DFT results

Within ωB97X-D3(BJ), the post-reactive complex for TiF4 + Si2H6 → TiHF3 + SiH3SiH2F (ligand exchange, gas phase) (calculated as a singlet) is found to have a silicon–fluorine distance for the bond that the reaction forms of 1.66 Å and a Si-F Mayer bond order (bond formed by the reaction) of 0.86.
Within B3LYP-D4/C-PCM, the second intermediate in the aqueous cleavage of the Si-F bond of Si(OH)3-F by water (helped by F⁻) (3 further explicit waters, etchant at 1 mol/L, associative path; at this point: adduct) is found to have a Si–F(leaving group) distance of 1.753 Å.
Within ωB97X-D3(BJ), gaseous SiF3(OMe)⁺ (doublet, cation of: trifluoro(methoxy)silane) is found to have a Si(center)–F(ligand) distance of 1.551 Å, a Si–O distance of 1.761 Å, a minimum F-Si-F angle of 114 °, a maximum F–Si–F valence angle of 116 °, a smallest F–Si–O valence angle of 102 ° and a max. bond angle F-Si-O of 105 °.
Within B3LYP-D4/C-PCM, the third transition state in the aqueous cleavage of the Si-F bond of SiH2(SiH3)-F (a cluster model of silicon after a halogen's etch) by water (3 further explicit waters, in pure water, associative path; at this point: Si-F breaks and 2 H transfers) is found to have a Si–F(leaving group) distance of 1.970 Å and a magnitude of the imaginary wavenumber of 564 cm-1.
the transition state of the gas-phase ligand exchange ZrF4 + Si2H6 → ZrHF3 + SiH3SiH2F (singlet path) was studied in ωB97X-D3(BJ), where its r(Si–F) for the bond being formed equals 1.82 Å and its Mayer bond index for the forming Si-F bond equals 0.61.
Within ωB97X-D3(BJ), gaseous SiF3(NiPr2) (name: (diisopropylamino)trifluorosilane) is found to have a Si(center)–F(ligand) distance of 1.586 Å, a Si–N distance of 1.673 Å, a minimum F-Si-F angle of 105 °, a maximum F–Si–F valence angle of 108 °, a smallest F–Si–N valence angle of 111 ° and a max. bond angle F-Si-N of 115 °.
gaseous SiF3(OiPr) (name: trifluoro(isopropoxy)silane) was studied in ωB97X-D3(BJ), where its Si(center)–F(ligand) distance equals 1.573 Å, its Si–O distance equals 1.598 Å, its minimum F-Si-F angle equals 106 °, its maximum F–Si–F valence angle equals 109 °, its smallest F–Si–O valence angle equals 109 ° and its max. bond angle F-Si-O equals 113 °.
the first intermediate in the aqueous cleavage of the Si-F bond of Si(OSiH3)3-F (a cluster model of fluorinated SiO2) by water (helped by H3PO4) (3 further explicit waters, etchant at 1 mol/L, associative path; at this point: adduct) was studied in B3LYP-D4/C-PCM, where its Si–F(leaving group) distance equals 1.703 Å.